{"formula": "N2 Ta1 Ti1", "sg": "I4_1/amd", "case": "interstitial hydrogen (H_i), most stable site, H next to 2 Ta and 2 Ti and 4 N", "xc": "DFT-r2SCAN", "remark": "the real crystal is probably full of vacancies, unlike this ideal one", "net Bader charge of hydrogen [e]": -0.45, "volume of the H atom's Bader basin [Å3]": 2.9}
{"formula": "gallium arsenide", "case": "arsenic-site vacancy paired with a silicon dopant on an arsenic site (V_As–Si_As), net spin 0 μB at charge +2 and 1 μB at charge +1", "xc": "DFT-HSE06", "remark": "one charge is never the lowest (negative U); such values missed their lab check", "PL FWHM (0 K, electron capture, initial charge +2) [eV]": 0.11}
{"formula": "otherwise uncovered silicon (001) surface with 2×1 periodicity", "case": "reaction SiH2Cl* → SiH2* + Cl* (decomposition of an adsorbed fragment; the group's Cl moves to a surface Si atom that is three or more bonds from its site, and its Si atom bonds to a surface Si atom that is two bonds from its site) at the two atoms of one dimer (Ge-SiH2Cl and Ge-Cl), 2.36 nm² cell", "xc": "transition-state theory on HSE06-D3(BJ)//r2SCAN+rVV10", "remark": "r2SCAN+rVV10 missed its lab check on barriers; a state with two lone dangling bonds may have a lower, spin-polarized form; the reference surface relaxed to a lower form", "log k (base 10, s⁻¹), 400 °C": 7.9, "log k (base 10, s⁻¹), 600 °C": 8.8, "log k (base 10, s⁻¹), 800 °C": 9.3}
{"formula": "amorphous In-Ga-O with In:Ga = 2:1", "case": "O atom (neighbours Ga at 1.84 Å (which has 4 O), In at 2.18 Å (6 O), In at 2.20 Å (5 O); 2.19 Å from the defect) at an O vacancy (charge +2; the missing O was bonded to 2 In and 1 Ga; nearest metals In at 2.0 Å, In at 2.1 Å, Ga at 2.4 Å, In at 2.9 Å and Ga at 3.4 Å), 1 eV broadening, energy scale calibrated to ZnO's measured peak", "xc": "LAK with a full core hole on r2SCAN geometries", "remark": "such values missed their lab check; a learned potential made the glass; includes a lasting rearrangement of the glass", "photon energy at which the O K-edge absorption cross section first reaches 0.25 Mb [eV]": 531.86, "E_centroid (O K-edge XAS, 528–548 eV) [eV]": 538.35, "O K-edge XAS peak position (1st of 2 peaks) [eV]": 533.6, "O K-edge absorption peak energy (2nd of 2 peaks) [eV]": 536.8}
{"formula": "antimony telluride", "sg": "R-3m", "case": "tetradymite structure, in shear on (0001) along [2-1-10], other stresses relaxed", "xc": "optB88-vdW", "remark": "not checked against measurements", "shear strain (engineering) at peak stress [%]": 5.2}
{"formula": "titanium monosilicide", "sg": "Pnma", "case": "V_Si–Ar complex, Ar next to 5 Ti and 2 Si", "xc": "DFT-r2SCAN", "remark": "not checked against measurements; the small cell strains the interstitial, raising its energy", "Eb of interstitial Ar to the vacancy (no ZPE, Eb > 0 for attraction) [eV]": 5.94, "E_bind(Ar_i–vacancy) incl. ZPE (attraction positive) [eV]": 5.95}
{"formula": "a-In-Ga-Zn-O (In:Ga:Zn = 1:2:1) containing an H_i defect", "case": "171-atom sample no. 1", "xc": "r2SCAN + transition-state theory", "remark": "a learned potential made the glass; not checked against measurements", "proton diffusivity relative to that of the deuteron at 200 °C": 1.8, "proton diffusivity relative to that of the deuteron at 300 °C": 1.7, "proton diffusivity relative to that of the deuteron at 400 °C": 1.6}
{"formula": "aqueous cleavage of the Si-O bond of Si-OH at a corner of the cube Si8O12, whose other corners bear H (a cluster model of SiO2) by HF", "case": "3 further explicit waters, etchant at 1 mol/L, associative path", "xc": "ωB97M-V/SMD//B3LYP-D4", "remark": "this method missed its lab check", "G_rel of the 1st TS (Si–F formation with 2-fold H transfer, 25 °C, separated reactants as reference) [kJ/mol]": 59.2, "G(first intermediate, adduct) − G(separated reactants) at 25 °C [kJ/mol]": 56.7, "Gibbs free energy change from the isolated reactants to the second transition state (involving 2 H transfers) at 25 °C [kJ/mol]": 61.5, "Gibbs free energy of the second intermediate (adduct) relative to the separated reactants at 25 °C [kJ/mol]": 45.2, "relative Gibbs energy of the post-reaction complex (25 °C, separated reactants as zero) [kJ/mol]": 19.2}